Calculated properties

Formula  System  Method  O-H(surf)···Cl hydrogen bond length (shortest, H···Cl) [angstrom]  Largest-magnitude change in Si-Cl bond length on adsorption (signed) [angstrom]  Largest-magnitude change in Si-C bond length on adsorption (signed) [angstrom]  Largest-magnitude change in C-H bond length on adsorption (signed) [angstrom]
SiMeCl3 adsorbed on α-cristobalite SiO2(101) with 4.9 single silanols per nm²  coverage 0.61 per nm², intact  r²SCAN+rVV10  2.53  0.017  -0.007  0.001